{"formula": "amorphous SiO2 with 4.1 F per nm²", "case": "top Si atom (originally bonded to 3 O and 1 F) carrying 1 Cl (the surface has 1 F fewer), 1.45 nm² cell", "xc": "r2SCAN+rVV10", "remark": "one patch of a glass that a learned potential made", "Si Bader charge [e]": 3.30, "outward relaxation of the Si atom [Å]": 0.01, "bond length from the Si atom to its nearest bonded surface atom [Å]": 1.61, "number of remaining Si–surface bonds": 3}
{"formula": "A-type lanthanum oxide", "case": "Sr substitutional on La", "xc": "DD-RSH-CAM", "Sr–O nearest-neighbour bond length for charge +2 [Å]": 2.40, "Sr displacement from the ideal lattice site, charge state +2 [Å]": 0.43, "Sr–O nearest-neighbour bond length for charge +1 [Å]": 2.36, "Sr displacement from the ideal lattice site, charge state +1 [Å]": 0.31, "Sr–O nearest-neighbour bond length for charge -1 [Å]": 2.43, "Sr displacement from the ideal lattice site, charge state -1 [Å]": 0.01}
{"formula": "half-OH, half-H terminated Ge(100)-(2×1) surface (one of each per dimer, every OH on the same side of the row)", "case": "etch step (*Ge)2(*GeH)Ge(OH) + HF(g) + H2O(g) → (*Ge)2(*GeH)GeF + H2O(g) + H2O(g) (HF replacing OH, with H2O as the proton's relay), at a site where one Ge atom starts bonded to O at 1.80, Ge at 2.44, Ge at 2.45, Ge at 2.51 Å, 1.28 nm² cell", "xc": "r2SCAN+rVV10", "new Ge–F bond length in the product [Å]": 1.76}
{"formula": "the aqueous half-reaction [Cu(C2H7NO)(H2O)4]²⁺ + e⁻ ⇌ [Cu(C2H7NO)(H2O)]⁺ + 3 H2O", "case": "ligand, in any protonation state: ethanolamine", "xc": "PBE0-D3(BJ)/SMD//B3LYP-D4 with 12 explicit outer waters", "remark": "the method's mean absolute error on like measurements is 0.19 V", "E⁰ vs. standard hydrogen electrode [V]": 0.10}
{"formula": "ion-pair production in the gas phase (e + HfOF2 → HfOF⁺ + F⁻ + e)", "xc": "B2GP-PLYP-D3(BJ)//ωB97X-D3(BJ)", "remark": "not checked against measurements", "thermochemical threshold E_th(0 K) [eV]": 10.71}
{"formula": "reaction 2 Ni(CH2CHCH2)Cp(g) + SiHCl3(g) + 3 H2(g) → Ni2Si(s) + 2 CpH(g) + 2 CH3CHCH2(g) + 3 HCl(g)", "xc": "rev-vdW-DF2", "remark": "this method missed its lab check, putting depositions too far uphill", "reaction energy (electronic) [eV]": -1.36, "reaction Gibbs energy at 200 °C with all gaseous species at partial pressures of 1 bar [eV]": -2.12, "reaction Gibbs energy at 300 °C with all gaseous species at partial pressures of 1 bar [eV]": -2.34, "reaction Gibbs energy at 400 °C with all gaseous species at partial pressures of 1 bar [eV]": -2.55}
{"formula": "oxidative reaction of the HO2⁻ ion with the Ge–Ge linkage of GeH(GeH3)(OH)–GeH3 (a molecular model of germanium) in aqueous medium", "case": "3 additional explicit water molecules, 1 M etchant, stepwise oxidation, alternative to the lowest pathway found", "xc": "r2SCAN-D4/SMD//B3LYP-D4", "remark": "this method missed its lab check; rough, as a constrained structure stands in for a saddle; ωB97M-V's barriers for Ge and SiGe are far above those from measured etch rates", "maximum Gibbs energy rise from the reactants or any minimum to a later transition state at 25 °C [kJ mol⁻¹]": 38.5}
{"formula": "niobium atom replacing tungsten in a free-standing WSi2N4 monolayer", "xc": "dielectric-dependent range-separated hybrid r2SCAN", "most stable charge state for E_F at midgap [e]": -1, "maximum stable defect charge q_max [e]": 0.00, "lowest accessible stable charge state q [e]": -1}